Computed values

Calculations on Sc2InAlN4 [P2/m] (+3.6% shear strain between [100] and [010]) with DFT-PBEsol yield a ⟨dNN⟩ of 2.164 Å, a minimum distance from Al to its nearest neighbors of 2.131 Å and a distance from aluminum to the furthest atom in its first coordination sphere of 2.215 Å.

Calculations on NbZn3 [Pm-3m] (on the lattice of MnZn3) with DFT-PBEsol yield a ⟨dNN⟩ of 2.637 Å and a ⟨d⟩ from the Nb site to its 12 NNs of 2.637 Å.

Calculations on monoclinic titanium molybdenum tin selenide TiMo₂SnSe₈ [C2/m] (under uniaxial strain of -3% in the [001] direction, other dimensions fixed) with DFT-PBEsol yield a ⟨dNN⟩ of 2.537 Å, a minimum distance from Sn to its nearest neighbors of 2.718 Å and a distance from tin to the furthest atom in its first coordination sphere of 2.724 Å.

Calculations on trigonal PbHgSTe [P3m1] (at the lattice parameters of CdHgSTe) with DFT-PBE yield a ⟨dNN⟩ of 2.764 Å and a ⟨d⟩ from the Pb site to its 4 NNs of 2.985 Å.